DFT results

Al2Cu (P-3m1), +2.4% biaxial strain in the (0001) plane, other dimensions held by PBE (remark: doubtful) => elastic strain energy 10.51 meV atom⁻¹
FeTeS (Pmn21), +6.75% shear strain between [001] and [100] by PET-OMat-S+D3(BJ) (machine-learned potential) => elastic strain energy 16.31 meV atom⁻¹, shearing stress 4.787 GPa
famatinite-type AsCu3Se4, +1.5% biaxial strain in the (100) plane by PET-OMAD-S (machine-learned potential) => elastic strain energy 1.919 meV atom⁻¹, mean biaxial stress (tension positive) 0.991 GPa
Ag2IInN2 (I-4m2), +1% biaxial strain in the (001) plane by SevenNet-0 (machine-learned potential) => elastic strain energy 1.378 meV atom⁻¹, mean biaxial stress (tension positive) 1.204 GPa
ScTaO4 (scandium orthotantalate) (Cmmm), +1.6% biaxial strain in the (001) plane by PBEsol (remark: doubtful) => elastic strain energy 6.104 meV atom⁻¹
osbornite (titanium(III) nitride), +1% uniaxial strain along [001] by SevenNet-l3i5 (machine-learned potential) => elastic strain energy 1.163 meV atom⁻¹, stress along the uniaxial loading direction (positive for tension) 3.829 GPa
C, sheet, +0.75% uniaxial strain in its plane, at right angles to a shortest lattice vector by r2SCAN => elastic strain energy 1.412 meV atom⁻¹, uniaxial stress as force per unit width (positive for tension) 2.662 N/m
SnGeSSe3 (P3m1), -2.4% biaxial strain in the (0001) plane by PBE+D3(BJ) => elastic strain energy 12.14 meV atom⁻¹, mean biaxial stress (tension positive) -3.315 GPa
AlAsGaSb (Pmm2), -2.25% uniaxial strain along [100] by PBEsol => elastic strain energy 3.976 meV atom⁻¹, stress along the uniaxial loading direction (positive for tension) -2.199 GPa
IrNiCu4Ga4 (P4mm), -2.25% uniaxial strain along [001] by SevenNet-l3i5 (machine-learned potential) => elastic strain energy 1.818 meV atom⁻¹, stress along the uniaxial loading direction (positive for tension) -2.087 GPa
In2S3 (diindium trisulfide) (I41/amd), -0.5% biaxial strain in the (001) plane by MACE-MPA-0+D3(BJ) (machine-learned potential) => elastic strain energy 0.190 meV atom⁻¹, mean biaxial stress (tension positive) -0.261 GPa
HfZrO4 (P-4m2), +1.6% uniaxial strain along [110] by LDA => elastic strain energy 3.819 meV atom⁻¹, stress along the uniaxial loading direction (positive for tension) 7.502 GPa
orthorhombic strontium difluoride, +1.2% shear strain between [001] and [010] by PBE => elastic strain energy 0.041 meV atom⁻¹, shearing stress 0.071 GPa
CdGePbS4 (I-4), +2.4% biaxial strain in the (001) plane by PBEsol => elastic strain energy 2.977 meV atom⁻¹, mean biaxial stress (tension positive) 0.785 GPa
BNbO4 (I41/amd), +1.5% shear strain between [110] and [001] by PET-MAD-S 1.6 (machine-learned potential) => elastic strain energy 0.952 meV atom⁻¹, shearing stress 2.275 GPa
GeSi3W2 (I41md), +2% uniaxial strain along [001], other dimensions held by MACE-MPA-0 (machine-learned potential) => elastic strain energy 9.037 meV atom⁻¹, stress along the uniaxial loading direction (positive for tension) 9.998 GPa
CdZnO2 (P-4m2), -1% biaxial strain in the (100) plane by PBE => elastic strain energy 1.566 meV atom⁻¹, mean biaxial stress (tension positive) -1.577 GPa
Cd2SeTe (P3m1), +2.25% biaxial strain in the (0001) plane by bond-order (force field) => elastic strain energy 8.037 meV atom⁻¹, mean biaxial stress (tension positive) 1.796 GPa
Al2GeO7Si (Cm), -0.5% biaxial strain in the (001) plane by rigid-ion Morse (force field) => elastic strain energy 0.586 meV atom⁻¹, mean biaxial stress (tension positive) -1.826 GPa
Al2NP (P3m1), -4.5% biaxial strain in the (0001) plane by r2SCAN => elastic strain energy 53.33 meV atom⁻¹, mean biaxial stress (tension positive) -13.14 GPa
CsCl-type lithium auride, +4.5% shear strain between [001] and [110] by CHGNet 0.3.0 (machine-learned potential) => elastic strain energy 1.829 meV atom⁻¹, shearing stress 0.881 GPa
SnGe3O8 (P2), -2% uniaxial strain along [001] by rigid-ion Morse (force field) => elastic strain energy 4.591 meV atom⁻¹, stress along the uniaxial loading direction (positive for tension) -7.414 GPa
AlKTe2 (I4/mcm), +2% biaxial strain in the (001) plane, other dimensions held by PBEsol => elastic strain energy 3.384 meV atom⁻¹, mean biaxial stress (tension positive) 0.842 GPa
HfMgO5Ti (Amm2), -1% biaxial strain in the (100) plane by SevenNet-0 (machine-learned potential) => elastic strain energy 2.501 meV atom⁻¹, mean biaxial stress (tension positive) -3.216 GPa
CsCaH3 (caesium calcium hydride) (Pm-3m), +2% biaxial strain in the (111) plane by CHGNet 0.3.0 (machine-learned potential) => elastic strain energy 1.503 meV atom⁻¹, mean biaxial stress (tension positive) 0.611 GPa
Ga2SeTe (P3m1), +1.6% biaxial strain in the (0001) plane, other dimensions held by PBE+D3(BJ) => elastic strain energy 3.732 meV atom⁻¹, mean biaxial stress (tension positive) 1.480 GPa
Mo2O12TeW (Cm), -0.5% biaxial strain in the (001) plane by optB88-vdW => elastic strain energy 0.726 meV atom⁻¹, mean biaxial stress (tension positive) -1.649 GPa
Pt3Ni5Ge3Si5 (Pm), +1% biaxial strain in the (001) plane by SevenNet-l3i5 (machine-learned potential) => elastic strain energy 1.316 meV atom⁻¹, mean biaxial stress (tension positive) 1.517 GPa
Pd4Se3S5 (R3), +3% biaxial strain in the (10-10) plane by PET-OMat-S (machine-learned potential) => elastic strain energy 8.787 meV atom⁻¹, mean biaxial stress (tension positive) 2.711 GPa
AlPS2Te2 (C2), +3% biaxial strain in the (001) plane, other dimensions held by PBE+D3 => elastic strain energy 3.562 meV atom⁻¹, mean biaxial stress (tension positive) 0.662 GPa
S2Se2TaW, 2D slab, +1.6% uniaxial strain in its plane, at right angles to a shortest lattice vector, other dimensions held by PET-OMat-S (machine-learned potential) => elastic strain energy 2.422 meV atom⁻¹, uniaxial stress as force per unit width (positive for tension) 1.511 N/m
Co6TaTi (P4/mmm), +3% biaxial strain in the (100) plane by EAM (force field) => elastic strain energy 10.05 meV atom⁻¹, mean biaxial stress (tension positive) 3.932 GPa